Computed values

Substitutional lead on the hafnium site (3-fold site) in Sc<sub>2</sub>Hf<sub>3</sub>N<sub>4</sub> [P-3m1] (substitution level 1/12) was studied in BEEF-vdW (remark: doubtful: it includes the strain energy of another functional's geometry), where its ΔE<sub>sub</sub> equals 3.32 eV.

Substitutional gallium on the zinc site in LiNbO3-type ZnGeO<sub>3</sub> [R3c] (substitution level 1/8) was studied in MACE-MPA-0 (machine-learned potential), where its ΔE<sub>sub</sub> equals -0.91 eV.

Within PET-OMat-S (machine-learned potential), substitutional tungsten on the tantalum site (site 1 of 3) in TiTa<sub>3</sub>Nb<sub>2</sub>C<sub>3</sub> [P3m1] (substitution level 1/12) is found to have a ΔE<sub>sub</sub> of 0.54 eV.

Substitutional bismuth on the tellurium site in ordered ZnSe<sub>0.75</sub>Te<sub>0.25</sub> [Amm2] (substitution level 1/4) was studied in PET-OMAD-S (machine-learned potential), where its ΔE<sub>sub</sub> equals 1.98 eV.

Within AM05, molybdenum at the chromium position in SrMnCr2O8 [P-3] (1 out of 6) (remark: not the ground state; doubtful: it includes the strain energy of another functional's geometry) is found to have a ΔE<sub>sub</sub> of -0.44 eV.

Within r²SCAN, substitutional indium on the aluminum site in BaSrPdAl [R3m] (substitution level 1/7) is found to have a ΔE<sub>sub</sub> of -0.24 eV.

Substitutional gallium on the chromium site in A15 Cr<sub>3</sub>Ge (substitution level 1/24) was studied in r²SCAN, where its ΔE<sub>sub</sub> equals 1.29 eV.

Substitutional selenium on the oxygen site (next to 3 V) in CaV<sub>2</sub>O<sub>5</sub> [P2<sub>1</sub>/m] (substitution level 1/20) was studied in HSE, where its ΔE<sub>sub</sub> equals 4.79 eV.

Bi substituting for Te (next to 1 Cd and 3 Mg) in Mg3Cd3S4Te2 [P3m1] (1 in 8) was studied in PET-OMat-S (machine-learned potential), where its ΔE<sub>sub</sub> equals 2.30 eV.

Within r²SCAN+D3(BJ), substitutional gallium on the tantalum site in wolframite-type ScTaO<sub>4</sub> (substitution level 1/4) is found to have a ΔE<sub>sub</sub> of 8.76 eV.

Bi substituting for As in ScAsS3 [Pnma] (1 in 8) was studied in r²SCAN+D3(BJ), where its ΔE<sub>sub</sub> equals -0.94 eV.

Within r²SCAN, substitutional germanium on the tellurium site (4-fold site) in Ga<sub>2</sub>Te<sub>5</sub> [I4/m] (substitution level 1/20) is found to have a ΔE<sub>sub</sub> of 0.66 eV.